First-principles data

Q: What does r2SCAN on a learned potential's paths give for interstitial magnesium diffusion in Mg$_{2}$Si (Pnma) (path: the easiest)?
A: The barrier height for migration is 0.11 eV.

Task: estimate the r2SCAN on a learned potential's paths result for $\mathrm{V_{Ta}}$ migration in β-Ta (P4$_{2}$/mnm) (path: the easiest).
Answer: barrier height for migration 0.84 eV

Task: estimate the DFT (r2SCAN) result for interstitial chlorine diffusion in Ge (charge state +1) (remark: not checked against measurements).
Answer: E$_{mig}$ for diffusion in three dimensions 1.77 eV

Task: estimate the DFT (r2SCAN) result for interstitial tin diffusion in Al$_{2}$O$_{3}$ (corundum, charge state 0) (remark: In r2SCAN a form with the displaced host atom further from the guest, or the host further rearranged, lies up to 0.4 eV below the lowest compact form; this method missed its lab check).
Answer: E$_{mig}$ for diffusion in three dimensions 2.19 eV